## Si(100)-(2×1):H with one H on each dimer atom, etch step (*Si)2(*SiH)SiH + H2O(g) → (*Si)2(*SiH)Si(OH) + H2(g) (H2O replacing H), surface unit cell of 1.18 nm²
ωB97M-V//r2SCAN+rVV10 results
remark: r2SCAN+rVV10 missed its lab check on barriers
activation barrier relative to the adsorbed state: 1.81 eV
transition-state energy vs. reactants at infinite separation: 1.55 eV
transition-state energy relative to the adsorbed products: 2.17 eV
effective barrier including desorption, defined as the largest rise from any state to a later state: 1.81 eV

## fluorine-terminated m-ZrO2(-111) with a F surface density of 18.0 nm⁻², ligand transfer F* + SiCl2(CH3)2 → Cl* + SiFCl(CH3)2, which hands Cl to a top Zr atom (originally bonded to 5 F and 3 O), surface unit cell of 1.33 nm²
HSE06-D3(BJ)//r2SCAN+rVV10 results
remark: r2SCAN+rVV10 missed its lab check on barriers; the starting site has a lower form; the surface is metastable, as it has a lower form
activation barrier relative to the adsorbed state: 1.19 eV
transition-state energy vs. reactants at infinite separation: 0.46 eV
transition-state energy relative to the adsorbed products: 1.04 eV

## H-covered 4H-SiC(0001) with bilayer steps, apart from the reacting sites, reaction SiF4(g) → SiF3* + F* (dissociative adsorption) at two neighbouring atoms of a step's edge (bare C and bare C), surface cell area 2.62 nm²
HSE06-D3(BJ)//r2SCAN+rVV10 results
remark: r2SCAN+rVV10 missed its lab check on barriers; a barrierless path may exist; a spin crossing wasn't calculated
activation barrier relative to the adsorbed state: 1.59 eV
saddle-point energy relative to the separated reactants: 1.31 eV
reverse barrier: 2.37 eV
effective energy barrier (largest climb from any state to any later state on the path): 1.59 eV

## alpha-cristobalite SiO2 (101) surface, single silanol coverage 4.9 /nm², reaction OH* + MeSO3H → O3SMe* + H2O (surface group's replacement), surface cell area 1.63 nm²
ωB97M-V//r2SCAN+rVV10 results
remark: not checked against measurements
activation barrier relative to the adsorbed state: 0.86 eV
saddle-point energy relative to the separated reactants: -0.14 eV
energy barrier of the reverse surface reaction, from adsorbed products: 0.70 eV

## amorphous MoO3 with 4.1 OH per nm² (a model of molybdenum's native oxide), reaction Ru(EtCp)2 → C14H17Ru* + H* (by C-H scission; Ru(EtCp)2 = bis(ethylcyclopentadienyl)ruthenium), 1.46 nm² cell
rev-vdW-DF2//r2SCAN+rVV10 results
remark: r2SCAN+rVV10 missed its lab check on barriers; a lower path may exist; an electron probably moves on adsorption; its electronic state is in doubt; one patch of a glass that a learned potential made; the adsorbed molecule is an ion
activation energy from the adsorbed state: 1.44 eV

## hydroxylated monoclinic HfO2(-111) surface with terminal and bridging OH densities of 2.3 and 2.3 nm⁻², respectively, reaction O-H* + (O)2Hf(NMe2)2* → (O)3Hf(NMe2)* + HNMe2 (later ligand exchange; following O-H* + Hf(NMe2)4 → O-Hf(NMe2)3* + HNMe2 and then O-H* + O-Hf(NMe2)3* → (O)2Hf(NMe2)2* + HNMe2; the grafted Hf is bonded to four O of the surface), surface cell area 1.31 nm²
RPBE//r2SCAN+rVV10 results
remark: r2SCAN+rVV10 missed its lab check on barriers; may be largely strain
E_act, measured from the start of the reaction coordinate: 0.82 eV
energy barrier of the reverse surface reaction, from adsorbed products: 0.54 eV
energetic span of the reaction path, desorption included (largest rise from any state to a later one): 1.29 eV

## (001)-(2×1) surface of Si with a Ge surface layer one atom thick, clean away from the reaction site, reaction SiH2* → SiH* + H* (decomposition of an adsorbed fragment; the group's H moves to a surface Ge atom that is bonded to its site) bridging neighbouring atoms of two dimers in one row (Ge and Ge), surface cell area 2.36 nm²
RPBE//r2SCAN+rVV10 results
remark: r2SCAN+rVV10 missed its lab check on barriers; the reference surface relaxed to a lower form
E_act: 1.21 eV
reverse barrier: 0.76 eV

## surface-fluorinated α-Al2O3(0001), 10.2 F nm⁻², ligand transfer F* + Hhfac → hfac* + HF, which hands hfac to a top Al atom (originally bonded to 2 O and 2 F), surface unit cell of 1.37 nm²
HSE06-D3(BJ)//r2SCAN+rVV10 results
remark: r2SCAN+rVV10 missed its lab check on barriers; the starting site has a lower form
activation barrier relative to the adsorbed state: 0.77 eV
transition-state energy vs. reactants at infinite separation: -0.37 eV
transition-state energy relative to the adsorbed products: 0.29 eV
effective barrier including desorption, defined as the largest rise from any state to a later state: 0.77 eV

## β-Si3N4(0001) surface terminated with 6.0 OH nm⁻² and 6.0 NH nm⁻², reaction O-H* + HfCp(NMe2)3 → O-Hf(NMe2)3* + CpH (HfCp(NMe2)3 = (cyclopentadienyl)tris(dimethylamido)hafnium), 1.50 nm² surface unit cell
rev-vdW-DF2//r2SCAN+rVV10 results
remark: r2SCAN+rVV10 missed its lab check on barriers; an approximate top, which may be no true saddle; the slab has a lower form
activation energy from the adsorbed state: 1.09 eV
E_TS − E(separated reactants): 0.51 eV

## bare tungsten(110), reaction BuPO3H2 → C4H10O3P* + H* (by C-H scission; BuPO3H2 = butylphosphonic acid), 1.13 nm² surface unit cell
r2SCAN+rVV10 results
remark: this method missed its lab check on barriers
activation energy from the adsorbed state: 0.67 eV
E_TS − E(separated reactants): -1.34 eV

## bare ruthenium(0001), reaction HfCp2Cl2 → C10H9Cl2Hf* + H* (by C-H scission; HfCp2Cl2 = dichlorobis(cyclopentadienyl)hafnium), 1.01 nm² surface unit cell
rev-vdW-DF2//r2SCAN+rVV10 results
remark: r2SCAN+rVV10 missed its lab check on barriers; a higher saddle may lie on the way; a lower path may exist; other bonds change too
activation energy from the adsorbed state: 0.06 eV
E_TS − E(separated reactants): -1.61 eV
largest barrier from a minimum on the path itself: 0.16 eV

## bare TiN(100), reaction iPrOH → OiPr* + H* (by O-H scission, with the H going to the surface's N; iPrOH = isopropanol), 1.16 nm² cell
optB88-vdW//r2SCAN+rVV10 results
remark: r2SCAN+rVV10 missed its lab check on barriers; its electronic state is in doubt
activation energy from the adsorbed state: 0.41 eV

## clean germanium (100) surface with buckled Ge-Ge dimers and p(2×2) periodicity, etch step CHF3(g) → CHF2 (on 1 Ge) + F (on 1 Ge) (CHF3 breaking its C-F bond), surface unit cell of 1.28 nm²
r2SCAN+rVV10 results
remark: not checked against measurements
activation barrier relative to the adsorbed state: 0.98 eV
transition-state energy vs. reactants at infinite separation: 0.72 eV
reverse barrier: 2.04 eV
overall activation barrier (maximum energy increase from any state to a subsequent one): 0.98 eV

## Cu2O(100) with 5.6 bridging OH/nm² (model of native copper oxide), reaction [C2H5O]* + MoCl5 → Cl* + [C2H5O]MoCl4 at a full inhibitor layer of ethanol (bound by EtOH + OH* → C2H5O* + H2O; 5.6 per nm²), 1.43 nm² surface unit cell
rev-vdW-DF2//r2SCAN+rVV10 results
remark: not checked against measurements; from a constrained structure, not a true saddle; the adsorbed precursor is ionized, so this holds only at about one per cell
activation energy from the adsorbed state: 1.13 eV

## clean Si(001)-2×1 at an in-plane strain of −1.5%, reaction Sn (second layer) + Si (top layer) → Sn (top layer) + Si (second layer) (direct exchange between the top two layers; the two bonded atoms swap places directly, with no adatom or vacancy to help), surface cell area 2.29 nm²
RPBE//r2SCAN+rVV10 results
remark: not checked against measurements; a bare dimer is flat rather than buckled in some state; a spin crossing wasn't calculated; a structure isn't fully relaxed; its electronic state is in doubt
E_act: 0.69 eV
barrier for the back reaction out of an intermediate: 1.23 eV
effective energy barrier (largest climb from any state to any later state on the path): 0.95 eV

## bare copper(111), reaction SiMe3(NEt2) → SiMe3* + NEt2* (SiMe3(NEt2) = (diethylamino)trimethylsilane), 0.88 nm² surface unit cell
optB88-vdW//r2SCAN+rVV10 results
remark: r2SCAN+rVV10 missed its lab check on barriers; crowded by its periodic images
activation energy from the adsorbed state: 2.09 eV
E_TS − E(separated reactants): 1.22 eV

## otherwise H-covered diamond(001)-2×1, reaction C2H4(g) → C2H4* (addition to dangling bonds; one C atom bonds to the bare site) at a bare C atom, H on an adjacent C, 1.01 nm² surface cell
HSE06-D3(BJ)//r2SCAN+rVV10 results
remark: r2SCAN+rVV10 missed its lab check on barriers
activation barrier relative to the adsorbed state: 0.14 eV
saddle-point energy relative to the separated reactants: -0.05 eV
reverse barrier: 1.14 eV
effective energy barrier (largest climb from any state to any later state on the path): 0.14 eV

## hydrogenated amorphous silicon nitride (SiN:H) with 20% H (modelled as Si44N62H26), reaction Si-H + H2O → Si-OH + H2 of one molecule with one Si-H bond, at the bond with the lowest transition state found
r2SCAN+rVV10 results
remark: barely checked against measurements; the glass is a bond-switching model; probably about 0.2 eV too low, to judge by coupled cluster on molecules
E_a (from the molecule's lowest state next to the bond): 0.49 eV

## AlN(0001), with NH2 on three in four of the top Al atoms and NH3 on the rest, reaction Mo(MeCp)(CO)2(NO) → Mo(MeCp)(CO)(NO)* + CO (Mo(MeCp)(CO)2(NO) = dicarbonyl(methylcyclopentadienyl)(nitrosyl)molybdenum), 1.00 nm² cell
optB88-vdW//r2SCAN+rVV10 results
remark: r2SCAN+rVV10 missed its lab check on barriers; the polar slab has an unscreened field
activation energy from the adsorbed state: 1.68 eV
E_TS − E(separated reactants): 0.85 eV